When SnInAu$_2$Sr (Imm2) is calculated with PET-OMat-S (machine-learned potential) (remark: without LO-TO splitting), the highest phonon wavenumber at q = 0 (without LO–TO splitting) is 167 cm-1.